Calculated properties

Cl substituting for Si at the coincidence interface of Si-terminated NiSi2(111) with N-terminated TiN(111) (substituting on the most open Si site, one solute atom per 0.88 nm², matched at 7:12 surface cells, rotated by 10.9°, TiN strained by -2.8% and -2.8%) was studied in r2SCAN (remark: not checked against measurements; an idealized interface, with no sites tried inside the TiN; the solute relaxes over 1 Å off that site), where its E_seg relative to a substitutional site in bulk NiSi2 (negative if bound) equals -1.65 eV.
Cu substituting for Ni at the Σ3 (111)[1-10] symmetric tilt grain boundary in fluorite NiSi2 (substituting for Ni 2.1 Å from the boundary plane, one solute atom per 0.88 nm²) was studied in r2SCAN (remark: not checked against measurements), where its E_seg relative to a substitutional site in bulk NiSi2 (negative if bound) equals -0.77 eV.